First-principles data

Within BEEF-vdW, Sr2Nb5O9 (P4/mmm) is found to have a net magnetic moment μ of 0.0 μ_B/atom.

Sc8C2N3 (C2/m) was studied in r²SCAN, where its r2SCAN product λ⟨ω²⟩ of EPC constant and mean square phonon frequency equals 316 meV² and its Allen-Dynes logarithmic average frequency ωln calculated with the r2SCAN functional equals 38.1 meV.

Within HSE06, rhombohedral Zn2InCr3S8 (R-3m, No. 166) is found to have a calculated Eg (direct) of 2.49 eV.

trigonal Mg2TaN2 (P-3m1, No. 164) was studied in r2SCAN+rVV10, where its atomic volume equals 12 Å³ per atom.

The (22-1) surface of VSiO3 (C2/c) was studied in r2SCAN+U, where its ionization potential (IP) equals 4.4 eV.

The (0001) surface of Ti5Sn3 (P63/mcm) was studied in r2SCAN+rVV10, where its surface energy equals 1.7 J/m².

Within r2SCAN+rVV10, cubic MgPdTe (F-43m, No. 216) is found to have a thermal-conductivity-weighted median phonon mean free path at 300 K from r2SCAN BTE calculations of 35.3 nm and a four-phonon (4ph) share of scattering among the phonons responsible for heat transport at 300 K from the Peierls–Boltzmann equation in r2SCAN of 14.3 %.

tetragonal Al2SiTe (I-42d, No. 122) was studied in r²SCAN, where its compression modulus equals 58 GPa.

Within r²SCAN, cubic K3VO4 (P213, No. 198) is found to have a formation energy from the elements of -2.4 eV atom⁻¹.

Within HSE06, of the electrons alone, at long wavelengths, Na2Ca3I8 (C2/m) is found to have a birefringence Δn of 0.044 and a RI of 1.760.

ZnSnSbP (Cc) was studied in r2SCAN+rVV10, where its density equals 5.30 g/cc, its decomposition energy ΔEd (compound minus competing phases) equals 24 meV atom⁻¹ and its energy of cohesion equals 3.01 eV atom⁻¹.

Within r²SCAN, MgCd2O3 (P-3m1) (temperature: 300) is found to have a highest principal lattice thermal conductivity (LTC) at 300 K from an r2SCAN phonon BTE calculation of 6.54 W/mK, an isotopically pure average lattice thermal conductivity at 300 K (r2SCAN, BTE) of 6.46 W/mK, a four-phonon (4ph) share of scattering among the phonons responsible for heat transport at 300 K from the Peierls–Boltzmann equation in r2SCAN of 7.5 %, a thermal-conductivity-weighted median phonon mean free path at 300 K from r2SCAN BTE calculations of 16.4 nm, a κph,a (300 K, r2SCAN BTE) of 6.54 W/mK and a lattice thermal conductivity along the b axis at 300 K (BTE, r2SCAN) of 6.54 W/mK.

tetragonal CaLuMn4Si4 (P4/mmm, No. 123) was studied in r²SCAN, where its atomic volume equals 17 Å³ per atom.

SrAs2P (C2/m) was studied in r2SCAN+rVV10 (remark: without scattering by electrons), where its κph,a (300 K, r2SCAN BTE) equals 4.14 W/mK, its lattice thermal conductivity along the b axis at 300 K (BTE, r2SCAN) equals 3.04 W/mK, its lattice thermal conductivity along the c axis at 300 K (BTE, r2SCAN) equals 2.41 W/mK, its isotopically pure average lattice thermal conductivity at 300 K (r2SCAN, BTE) equals 3.09 W/mK and its highest principal lattice thermal conductivity (LTC) at 300 K from an r2SCAN phonon BTE calculation equals 4.14 W/mK.

La3GaO6 (Cmc21) was studied in HSE06, where its atomic volume equals 16 Å³ per atom.

monoclinic Cu2SiS3 (Cc) was studied in Boltzmann equation in r2SCAN, where its relative coherence contribution to the lattice thermal conductivity at 300 K (BTE, r2SCAN) equals 3.44 %, its ratio of κL in the most conductive direction to that in the least conductive at 300 K (Boltzmann transport, r²SCAN) equals 1.20, its smallest principal value of the lattice thermal conductivity tensor at 300 K from the Boltzmann transport equation with r²SCAN equals 4.20 W/mK, its mean relative phonon linewidth at 300 K (BTE, r2SCAN) equals 3.80 % and its average lattice thermal conductivity at 300 K from the Boltzmann transport equation with r2SCAN equals 4.52 W/mK. As measured, Cu2SiS3 (Cc) has a thermal conductivity of 1.2 W/(m K) (low-temperature allotrope, polycrystal, 298 K).